When an N atom (in C12H33HfN4; bonded to 2 C and Hf; one of 2 alike) of reacted Hf(NEtMe)4 (turned into C12H33HfN4 (with H from the slab, on Ga and O)) on amorphous InGaZnO4 with 6.9 OH groups/nm² (coverage 0.43 × 10¹⁴ cm⁻²) is calculated with r2SCAN on r2SCAN+rVV10 geometries (remark: one small patch, and a learned potential made the glass; the surface is metastable, as it has a lower form; other products may be lower), the Bader charge of N (ground state) is -1.29 e, the Bader charge of N (with the core hole, counting its charge) is -1.20 e, the adsorbate's gain of Bader electrons with the core hole (which overstates the charge transfer) is 0.17 and the range of the initial-state N 1s shifts over the like atoms (highest less lowest) is 0.07 eV.
When the band of the rock of CH3 bonded to Ga (the higher in wavenumber of 2 such; 2 modes per cell) at the reacting site after the step Hf-O-H* + GaMe3 → Hf-O-GaMe2* + CH4 (earlier: HfCl4 binds at O-H and loses Cl as HCl, then H2O replaces the grafted group's Cl with OH, releasing HCl (three times)) on alpha-cristobalite SiO2 (101) surface carrying 4.9 × 10¹⁴ single silanols/cm² (1.6 nm² supercell) is calculated with r2SCAN+rVV10 (remark: such values missed their lab check in r2SCAN+rVV10; the product may have lower forms), the harmonic wavenumber (intensity-weighted mean) is 757 cm-1 and the harmonic wavenumber with D in place of H is 604 cm-1.
When an O vacancy near the interface of SiO2 on the polar faces of 4H-SiC (3.1 Å into the amorphous SiO2 from interface 1, the Si face, (0001), of 4H-SiC against SiO2) is calculated with TASK (remark: one site in one model; shallow levels aren't counted), the stable charge with the Fermi level at the VBM of 4H-SiC is 2 e and the stable charge with the Fermi level at the CBM of 4H-SiC is 0.00 e.
When magnesium and tin co-doped AlN, hexagonal BN-like polymorph with planarity enforced, 25% and 25% of cation sites respectively (no applied stress, one SQS realization with cell contents Al24Mg12Sn12N48) is calculated with DFT-LDA (remark: not checked against measurements), the energy relative to the wurtzite phase is 180.4 meV per formula unit.
We ran DFT (r2SCAN) on cleavage fracture on a (100) plane decorated with Re_Mo substitutional defects in molybdenum (space group Im-3m, cubic) (Γ_Re = 2.52 nm⁻² (1 per 4 primitive 2D cells), cell charge q = 0, cut between atomic planes spaced by 1.58 Å, post-cleavage state with Re on the geometry-optimized surface) (remark: r2SCAN probably overstates the clean faces' magnetism) and found that its Bader charge of Re is -0.70 e, its shortest Re-Mo distance is 2.457 Å and its height of Re above the outermost host atom is -0.10 Å.
When gaseous NbCl5(C2H4) (name: pentachloro(ethylene)niobium) is calculated with binary-encounter-Bethe (BEB) theory on G0W0 levels//ωB97X-D3(BJ) (remark: not checked against measurements), the total electron-impact ionization cross section at 100 eV is 26.2 Å², the total electron-impact ionization cross section at 200 eV is 20.3 Å², the total electron-impact ionization cross section at 500 eV is 11.6 Å² and the total electron-impact ionization cross section at 1000 eV is 6.99 Å².
When scandium substituting for hafnium in hafnium oxide (space group Pca21, orthorhombic) (net magnetization 1 μB (q = 0), 0 μB (q = -1)) is calculated with DD-r2SCAN (remark: the same atoms are lower as another defect; from an extrapolated curve; such barriers missed their lab check, and real ones can be far lower), the classical capture barrier from the configuration-coordinate curves (hole capture at charge -1) is 0.00 eV and the Marcus capture barrier (hole capture at charge -1) is 0.00 eV.
We ran rev-vdW-DF2 on r2SCAN+rVV10 geometries on a single Cl atom on a freestanding 1H-MoS2 monolayer with one S vacancy in the top surface (site reached on approach from above) and found that its net spin moment is 1 μB.
We ran r2SCAN+rVV10 on a single In adatom on monolayer WSe2 and found that its distance to the nearest Se atom (at the easiest hop's saddle) is 2.97 Å, its height above the clean surface's outermost atom (at the easiest hop's saddle) is 2.50 Å, its Bader charge (at the easiest hop's saddle) is 0.50 e and its magnitude of its Hirshfeld spin moment (at the easiest hop's saddle) is 0.29 μB.
When Si on O's site in cubic Sc2O3 (space group Ia-3) is calculated with hybrid DFT (HSE06) (remark: a further charge may be stable), the highest stable charge is 6 e and the lowest stable charge is -2 e.
When gaseous InH2(OMe) (name: dihydrido(methoxo)indium) is calculated with G0W0@ωB97X-D3(BJ)//ωB97X-D3(BJ), the binding energy of occupied level 1 (counted from the highest, with levels of like energy grouped) is 9.9 eV.
When the Sb recoil in antimony telluride (tetradymite structure, site with 6 Te neighbours, 140 atoms, T = 0 K, r2SCAN+rVV10 lattice, knock-on along [-0.07 1 -0.93 -0.04] at 44° to the closest bond direction, path passing 2.0 Å from the Sb atom 3.8 Å ahead) is calculated with r2SCAN molecular dynamics, the greatest kinetic energy of any other atom (after a recoil of 6.91 eV) is 1.4 eV, the greatest kinetic energy of any other atom (after a recoil of 8.29 eV) is 1.6 eV, the greatest kinetic energy of any other atom (after a recoil of 9.09 eV) is 1.7 eV and the greatest kinetic energy of any other atom (after a recoil of 9.95 eV) is 1.8 eV.
When gaseous CClBr2I (name: dibromochloroiodomethane) is calculated with binary-encounter-Bethe (BEB) theory on G0W0 levels//ωB97X-D3(BJ) (remark: not checked against measurements), the total electron-impact ionization cross section at 70 eV is 19.0 Å², the total electron-impact ionization cross section at 100 eV is 17.7 Å², the total electron-impact ionization cross section at 200 eV is 13.2 Å², the total electron-impact ionization cross section at 500 eV is 7.38 Å² and the total electron-impact ionization cross section at 1000 eV is 4.38 Å².
When P bound to the Ti vacancy in titanium disilicide (space group Cmcm, orthorhombic) (P neighboring 8 Si, incl. Ti vacancy formation, μ_P from PH3 with H2 as product, μ_Ti from pure Ti) is calculated with DFT (r2SCAN) (remark: not checked against measurements), the solution energy (without zero-point energy) is 4.58 eV and the solution energy (with zero-point energy) is 4.39 eV.
We ran r2SCAN+rVV10 on a Hf atom (bonded to 4 Cl, and to 3 Pd of the surface) of intact adsorbed HfCl4 on bare Pd(111) surface (coverage 0.95 × 10¹⁴ cm⁻²) and found that its shortest bond length Hf-Cl is 2.35 Å, its longest bond length Hf-Cl is 2.47 Å, its bond length Hf-Pd (to the surface) is 2.78 Å and its height above the adsorbate-free surface's top heavy atom is 2.3 Å.
When the ZrN(100) surface carrying 7.2 adsorbed bromine atoms per nm², with no adsorbates beforehand (surface unit cell of 0.84 nm²) is calculated with r2SCAN+rVV10, the mean Bader charge (added Br bonded to 2 Zr) is -0.61 e and the mean Br-Zr bond length (added Br bonded to 2 Zr) is 2.810 Å.
We ran DFT (r2SCAN) on a Ga atom (bonded to 4 O; 3.05 Å from the defect) at interstitial H (charge -1; as H on metal; nearest metals In at 1.9 Å, In at 2.3 Å, Ga at 3.0 Å, Ga at 3.1 Å and In at 3.2 Å) in amorphous In-Ga-O with In:Ga = 2:1 (remark: such values missed their lab check; a learned potential made the glass; usually not the lowest form at this charge) and found that its quadrupole coupling C_Q of ⁷¹Ga is -13.9 MHz and its field-gradient asymmetry η is 0.82.
When gaseous SnH3(NHtBu) (name: (tert-butylamido)trihydridotin) is calculated with CCSD(T)//ωB97X-D3(BJ) (remark: not checked against measurements; the ion is at best metastable), the adiabatic electron affinity is -0.30 eV and the anion vertical detachment energy is 1.06 eV.
We ran ωB97M-V//ωB97X-D3(BJ) on the gas-phase dissociation Pt(MeCp)Me2(NH2)⁺ → Pt(MeCp)Me(NH2) + CH3⁺ (remark: not checked against measurements) and found that its dissociation energy at 0 K is 4.75 eV.
We ran PBE0-D3(BJ) on r2SCAN+rVV10 geometries on the reaction W-O + H2S → W-SH + H-O of one molecule with one W-O bond in WO3 with an amorphous structure (at one 1.7 Å bond picked for a low product, with the attacked W bonded to 4 O, and the leaving O to 1 W) (remark: a learned potential made the glass; its cells are open ones, with large voids; the attacked bond doesn't fully break) and found that its theoretical gap of the cell at Γ (at the transition state) is 3.52 eV and its theoretical gap of the cell at Γ (in the product) is 3.76 eV.
We ran HSE06 on r2SCAN+rVV10 geometries on polar orthorhombic (Pca21) ZrO2 with Sr on 3.12% of the cation sites, compensating vacancies on 1.56% of the O sites and uncompensated vacancies on 3.12% of the O sites (stress-free, one quasi-random Zr31SrO61 cell) (remark: not checked against measurements) and found that its theoretical band gap (counting any defect levels) is 2.11 eV.
We ran PBEsol + Kubo-Greenwood on Ta randomly substituted for Cu in copper (space group Fm-3m, cubic) (N_defects/N_sites = 5.8/100, static ions, directional average) and found that its residual resistivity is 85.0 μΩ cm and its residual resistivity per defect concentration is 15 μΩ cm per % of sites.
When a substitutional tantalum atom in diamond-cubic germanium (space group Fd-3m, cubic) (at the measured lattice, charge -1, spin 1, about Td symmetry, nucleus: Ge with 4 Ge at 2.44 to 2.45 Å, 6.19 Å from the atom with the most spin, mean of 12 alike) is calculated with PBEsol on HSE06 geometries, the net spin on the atom (in its Voronoi cell) is 0.006 electrons.
When the reaction CH2C(O)CCHC* + O* → CHC(O)CCHC* + OH* on Ir(100) is calculated with harmonic transition-state theory on r2SCAN+rVV10//rev-vdW-DF2 (remark: the same calculation in rev-vdW-DF2 missed its lab check on barriers; a lower path, on which other bonds change too, may exist), the log10 of the forward rate constant in s⁻¹ (200 °C, per site at unit coverages) is 1.5, the log10 of the forward rate constant in s⁻¹ (300 °C, per site at unit coverages) is 3.6, the log10 of the forward rate constant in s⁻¹ (400 °C, per site at unit coverages) is 5.1 and the log10 of the backward rate constant in s⁻¹ (300 °C, per site at unit coverages) is -0.8.